Simulation summary

α-quartz SiO2(0001) with a geminal silanol density of 9.7 nm⁻², etch step (*O)2SiF2 + FNO(g) → (*O)SiF3 + *ONO (FNO breaking the Si-O back bond), 1.44 nm² slab model
functional: r2SCAN+rVV10
pre-reaction highest occupied energy level of the slab with respect to vacuum: -8.17 eV
lowest unoccupied level of the slab relative to the vacuum level before reaction: -1.95 eV
Δμ⊥ per cell (initial surface → adsorbed products, outward positive): 0.14 e Å